rev-vdW-DF2 gives parallel-stacked bilayer BN sliding from the Ab Bc to the Ab Ca configuration (biaxially strained by +1%, stacking written from the bottom layer up, anion sites capitalized) (remark: not checked against measurements) a maximum shear stress along the interlayer sliding path of 267 MPa. r2SCAN meta-GGA gives the F-43m SiGe host with zinc incorporated at 1.56% of the silicon lattice positions (3.7×10²⁰ cm⁻³) (ordered alloy, neutral dopants in a periodic supercell, undoped r2SCAN lattice parameters, without SOC) (remark: not checked against measurements) a number of free holes contributed by each dopant atom of 2. HSE06 on r2SCAN geometries predicts that an H atom (neighbours In at 1.80 Å (which has 4 O), In at 2.02 Å (4 O); nearest O at 2.69 and 2.76 Å) at an O vacancy holding two H (charge 0; as two H on metals; the missing O was bonded to 3 In and 1 Ga; nearest metals In at 1.9 Å, In at 2.1 Å, Ga at 2.4 Å, In at 2.5 Å and In at 3.9 Å) in amorphous ternary oxide containing indium and gallium in a mole ratio of 1 to 1 (remark: such values missed their lab check, which had only other elements; a learned potential made the glass) has a ²H quadrupolar coupling constant (C_Q) of 0.065 MHz and an electric-field-gradient (EFG) asymmetry η of 0.24. HSE06+rVV10 on r2SCAN+rVV10 geometries gives one Nb atom on a free-standing 1H-MoTe2 monolayer with a top-bottom Te vacancy pair at the closest possible separation (adatom at its adsorption site, supercell with 61 sheet atoms) a highest occupied molecular orbital (HOMO) energy with respect to the vacuum on the atom's side of the sheet of -4.97 eV and a LUMO energy relative to the vacuum level on the atom's side of -3.87 eV. r2SCAN+rVV10 gives a slab model of the antipolar orthorhombic Pbca ZrO2 (001) surface (free-standing, 6 cation layers) ((a, b, c) = (10.1, 5.3, 5.1) Å for indexing, 2:1 F-for-O exchange on both faces, 2 O replaced per face per 53 Å² cell) (remark: not checked against measurements) a mean nearest-neighbor cation–anion distance in cation layer 1 from the surface (two-face average) of 2.071 Å, a mean nearest-neighbor cation–anion distance in cation layer 2 from the surface (two-face average) of 2.151 Å and a mean nearest-neighbor cation–anion distance in cation layer 3 from the surface (two-face average) of 2.150 Å. HSE06 hybrid DFT gives C substituting for Se (C_Se) in ordered Mg0.25Zn0.75Se (P-43m, #215) (atomically ordered alloy) a zero-phonon line energy E_ZPL for capture of a hole by the defect with charge -2 of 1.90 eV, a reorganization energy for hole capture by the q = -2 defect of 0.48 eV, a mean phonon energy ħω for hole capture at q = -2 of 38 meV, a lower bound on the Huang–Rhys factor S for hole capture in charge state -2 of 12.4, a classical barrier height Eb for nonradiative h⁺ capture at q = -2 of 1.06 eV and a PL band maximum ħω_max for radiative capture of a VBM hole in charge state -2 of 1.42 eV. r2SCAN-D4//ωB97X-D3(BJ) gives the gas-phase dissociative ionization e⁻ + Co(vtms)(CO)(NO) → Co(CO)(NO) + SiMe3(vinyl)⁺ + 2 e⁻ (vtms: vinyltrimethylsilane) (remark: not checked against measurements) a thermochemical threshold at 0 K of 10.74 eV. DD-r2SCAN predicts that N on O's site next to a vacancy of O in α-Al2O3 (R-3c) (net spin 1 μB at charge 0 and 0 μB at charge -1) has a mass-weighted displacement ΔQ between charge states 0 and -1 of 2.01 amu^½ Å and a maximum ionic displacement between the 0 and -1 charge states of 0.24 Å. transition-state theory with Eckart tunneling on PW6B95-D3(BJ)//ωB97X-D3(BJ) gives the gas-phase ligand exchange Ti(N(CH3)2)3Cp + Al(CH3)3 → Ti(N(CH3)2)2(CH3)Cp + Al(N(CH3)2)(CH3)2 (remark: not checked against measurements; overstated, as the saddle lies below the reactants) a log10(k∞/cm³ molecule⁻¹ s⁻¹) at 100 °C of -16.8, a log10(k∞/cm³ molecule⁻¹ s⁻¹) at 200 °C of -16.9, a log10(k∞/cm³ molecule⁻¹ s⁻¹) at 300 °C of -17.0 and a log10(k∞/cm³ molecule⁻¹ s⁻¹) at 400 °C of -17.0. r2SCAN+rVV10 gives the band of the C-C stretch of CH bonded to two C and Hf (the lower in wavenumber of 2 such; one mode per cell) at the reacting site after the step O-Hf(C5H5)(NMe2)(OH)* + H2O → O-Hf(C5H5)(OH)2* + HNMe2 (earlier: HfCp(NMe2)3 binds at O-H and loses NMe2 as HNMe2, then H2O replaces the grafted group's NMe2 with OH, releasing HNMe2) on α-cristobalite SiO2(101) with 4.9 single silanols per nm² (1.6 nm² cell) (remark: the product may have lower forms) an avg. bond length (stretching bonds) of 1.417 Å and a Cartesian interatomic force constant along the bond of 28.8 eV/Å². ωB97X-V predicts that the transition state of the gas-phase reaction Mo(CO)5 + Si(OH)3(Si(OH)3) → Mo(Si(OH)3)2(CO)5 (singlet path; second reactant: a molecular model of an oxygen vacancy, which is an Si-Si bond; surface modeled: silica) has a length of the Si-Si bond being cleaved of 2.45 Å, a Si-Si Mayer bond order (breaking bond) of 0.69, a shorter incipient Mo-Si bond distance of 3.17 Å, a Mayer bond index of the shorter forming Mo–Si bond of 0.18, a Mo-Si distance of the longer forming bond of 3.20 Å and a Mayer bond index of the longer forming Mo-Si bond of 0.16. transition-state theory on HSE06-D3(BJ)//r2SCAN+rVV10 predicts that the reaction O-H* + Ti(OiPr)4 → O-Ti(OiPr)3* + iPrOH (first ligand exchange) on hydroxylated m-HfO2(-111) (2.3 terminal OH, 2.3 bridging OH and 2.3 H2O per nm²) (1.31 nm² simulation cell) (remark: r2SCAN+rVV10 missed its lab check on barriers; a higher saddle may lie on the way) has a lg(k/s⁻¹), adsorbed state → TS, at 100 °C of 4.3, a lg(k/s⁻¹), adsorbed state → TS, at 200 °C of 6.1, a lg(k/s⁻¹), adsorbed state → TS, at 300 °C of 7.3 and a lg(k/s⁻¹), adsorbed state → TS, at 400 °C of 8.1. ωB97M-V/SMD//B3LYP-D4 gives the Si–N bond-breaking reaction between HF and SiF3-N(SiH3)2 (silicon nitride in the cluster approximation) under aqueous conditions (etchant 1 mol dm⁻³, 1 additional explicit solvent water, associative mechanism) (remark: this method missed its lab check; no saddle was found, so a constrained structure stands in for it) an electronic energy change from the isolated reactants to the fourth TS (cleavage of the silicon–nitrogen bond) of -52.5 kJ/mol. DFT (PBEsol) gives a 6-atom Pt cluster on monolayer MoTe2 (lowest form found, unreacted with the surface) (remark: the same calculation in r2SCAN+rVV10 missed its lab check; rests on an intact structure that is metastable against reacting with the surface) an Eb/n relative to isolated adatoms (positive = attractive) of 0.60 eV, an energy to remove one atom from the cluster as an isolated adatom of 0.75 eV, an E_form per atom (vs. bulk metal) of 1.82 eV, a fragmentation energy into adsorbed clusters of 4 and 2 atoms of 1.40 eV and a fragmentation energy into adsorbed clusters of 3 and 3 atoms of 1.74 eV. rev-vdW-DF2//r2SCAN+rVV10 predicts that the reaction Mg* + 2 Cl* + PF3(g) → Mg vacancy + MgCl2(PF3)(g) at a top Mg atom (originally bonded to 5 Cl) on MgCl2(10-14) (1.56 nm² cell) (remark: not checked against measurements) has a total reaction energy per atom removed of 2.84 eV. LC-ωPBE-D3(BJ)/SMD//B3LYP-D4 gives the aqueous cleavage of the Ti-N bond of Ti(OOH)(OH)2-NHTi(OH)3 (a cluster model of titanium nitride in peroxide) by HF (3 extra explicit H2O, [etchant] = 1 M, incoming ligand coordinates to the metal first) (remark: this method missed its lab check; the metal has fewer neighbors than in many solids, so may react far more easily than its film; the metal may hold too few waters; ωB97M-V's barriers on metals are below measured ones; forms with a further bridge, which can be much lower, were left out) a largest free energy barrier at 25 °C measured from the reactants or any preceding minimum of 26.6 kJ/mol and a log10 k (Eyring, per bond, k in s⁻¹, 25 °C, 1 M etchant) of 8.1. harmonic transition-state theory on RPBE//rev-vdW-DF2 gives the reaction Rh(PF3)2* → Rh(PF3)* + PF3* on Rh(100) (remark: a ligand is bound by another atom than usual; an earlier saddle may be higher) a log10 kf(200 °C) in s⁻¹ of 13.0, a log10 kf(300 °C) in s⁻¹ of 13.1, a log10 kf(400 °C) in s⁻¹ of 13.1 and a log10 of the backward rate constant in site⁻¹ s⁻¹ at 300 °C and unit coverages of 10.0. HSE06 on r2SCAN geometries gives an O atom (neighbours Ga at 1.81 Å (which has 4 O), Ga at 1.87 Å (5 O), Ga at 2.03 Å (6 O); 3.82 Å from the defect) at interstitial H (charge -1; as H on metal; nearest metals Ga at 1.6 Å, Ga at 1.8 Å, Ga at 2.8 Å, Ga at 2.8 Å and Ga at 3.0 Å) in amorphous Ga2O3 (a-Ga2O3) (remark: such values missed their lab check; a learned potential made the glass; usually not the lowest form at this charge; includes a lasting rearrangement of the glass) an electric quadrupole coupling constant C_Q of the O-17 nucleus of 3.64 MHz and an electric-field-gradient (EFG) asymmetry η of 0.55. ωB97X-D3(BJ) gives the transition state of the gas-phase protolysis Pt(MeCp)(CH3)2I + HI → Pt(MeCp)(CH3)I2 + CH4 (singlet channel, step 2 out of 2) a distance between the H and C atoms that become bonded in the reaction of 1.13 Å and a Mayer bond order of the H–C bond formed in the reaction of 0.79. HSE06 hybrid DFT gives Ti substituting for Al next to an interstitial H atom (Ti_Al–H_i) in 2H-aluminum nitride (charge -2, spin 1, about Cs symmetry, nucleus: Al with 4 N at 1.85 to 1.90 Å, 3.13 Å from the atom with the most spin) (remark: the isotropic part lacks core polarization) an aluminum-27 A-tensor principal value closest to zero of 6.69 MHz, an intermediate-magnitude principal value of the ²⁷Al hyperfine tensor of 7.36 MHz and a largest-magnitude principal component of A(²⁷Al) of 8.14 MHz. r2SCAN on r2SCAN+rVV10 geometries predicts that one CO molecule in non-crystalline GeS2 (deepest energy well in a single cell, centered 3.3 Å from the closest atom of the undisturbed matrix, with a closest contact of 3.17 Å between C and S) (remark: not checked against measurements; a learned potential made the glass) has a solution energy E_sol (gas-phase reference, negative = bound) of -0.04 eV. ωB97M-V//ωB97X-D3(BJ) predicts that the homogeneous gas-phase protolytic reaction between Ga(C2H5)(NH2)2 and NH3 producing Ga(NH2)3 and C2H6 (remark: this method missed its lab check on activation energies) has an enthalpy barrier at 298 K with respect to the free reactants on the singlet potential energy surface of 106.5 kJ/mol. transition-state theory with Eckart tunneling on PW6B95-D3(BJ)//ωB97X-D3(BJ) gives the reaction CpIn(g) + CH3CH2OH(g) → In(CH3CH2O)(g) + C5H6(g) (remark: the same calculation in ωB97M-V missed its lab check on rates) a log10(k∞/cm³ molecule⁻¹ s⁻¹) at 100 °C of -23.5, a log10(k∞/cm³ molecule⁻¹ s⁻¹) at 200 °C of -21.5, a log10(k∞/cm³ molecule⁻¹ s⁻¹) at 300 °C of -20.2 and a log10(k∞/cm³ molecule⁻¹ s⁻¹) at 400 °C of -19.3. r2SCAN meta-GGA gives Hf0.5Zr0.5O2:Pr (Pca2₁, 12.5% cation-site substitution, 3.12% of O sites vacant for charge balance) (cell and ions relaxed to zero stress, single Hf14Zr14Pr4O62 SQS cell) (remark: not checked against measurements) an average high-frequency dielectric constant ε∞ of 4.75. r2SCAN+rVV10 gives the etch step (*Ge)2(*GeBr)GeBr + Cl(g) → (*Ge)2GeBrCl + *GeBr• (Cl• breaking the Ge-Ge dimer bond) on Ge(100)-(2×1), with one Br on each dimer atom (1.28 nm² cell) a bond length of the newly formed Ge–Cl bond in the product state of 2.19 Å. RPBE//rev-vdW-DF2 predicts that Ir(CH2CHCH2)3* → Ir(CH2CHCH2)2(CH2CHCH)* + H* on Ir(111) precovered with 5.0 O/nm² (periodic surface cell of 1.61 square nanometres) (remark: the barrier may be far too high, as the top wasn't joined to the reactant; the barrier may be too low, as DFT didn't follow the whole path; any barrier to entering the layer is left out; no saddle, as the path falls straight to the products) has a highest energy on the proposed pathway, relative to the vapour-phase reactant of 1.39 eV. PBEsol on r2SCAN geometries predicts that Nb on Ru's site in Ru2Al3 (I4/mmm) (remark: not checked against measurements) has a defect formation energy of dissolved Nb, chemical potentials fixed by bulk Nb and bulk Ru of 1.66 eV. r2SCAN meta-GGA gives an Al vacancy near the interface of pseudomorphic Al0.5Ga0.5N on GaN(0001) (4.1 Å into the Al0.5Ga0.5N from interface 1, the Ga face, (0001), of GaN against Al0.5Ga0.5N, at a site bonded to 4 N) (remark: one site in one model; the defect moves or rebonds away from this site; not converged with the cell's size; the same calculation in HSE06 missed its lab check) an effective correlation energy U for defect charge q = +3 of 0.92 eV. HSE06 on r2SCAN+rVV10 geometries gives Y-W co-doped m-HfO2 (P21/c), 6.25 cat% Y and 3.12 cat% W (cell and ions relaxed to zero stress, single Hf29Y2WO64 SQS cell) (remark: not checked against measurements) an E_HOMO − E_HOMO(polar Pca2_1 phase), anion-aligned of 0.03 eV and a conduction-band-minimum shift from the polar Pca21 phase's value, anion-aligned of -0.07 eV. HISS + transition-state theory with a kT/h prefactor predicts that a Ga dangling bond (backed by three N) near the interface of HfO2 on GaN(0001) (0.7 Å into the GaN from interface 1, the Ga face, (0001), of GaN against HfO2, total charge 0, reaction: Ga• + NH3 → Ga-NH2 + H) (remark: one path at one site in one model; the released atom ends up bonded, not free; the path may cross electronic states; an end point may not be fully relaxed; may include a change elsewhere in the stack; more than one step, with one saddle converged; the products have a lower arrangement; the end differs between HSE06 and r2SCAN; not checked against measurements) has a log10(k_rev/s⁻¹) with zero-point energy correction at 125 °C of -1.1 and a log10(k_rev/s⁻¹) with zero-point energy correction at 400 °C of 4.8. HSE06 hybrid DFT gives wurtzite-type ZnO containing Sc at 8.33% of cation sites and charge-balancing cation vacancies at 4.17% of cation sites (fully relaxed, single Zn42Sc4O48 SQS, single domain) (remark: the same calculation in r2SCAN+rVV10 missed its lab check) a piezo coefficient d31 of -14.2 pm/V and a piezo coefficient d15 of -8.5 pm/V. RPBE//rev-vdW-DF2 gives Ni(Me-amd) adsorbed on Al-terminated NiAl(100) (Me-amd: N,N'-dimethylacetamidinate) (remark: the same calculation in rev-vdW-DF2 missed its lab check) a formation energy (reference phases: Ni(s), CH4(g), NH3(g), H2(g)) of 3.74 eV.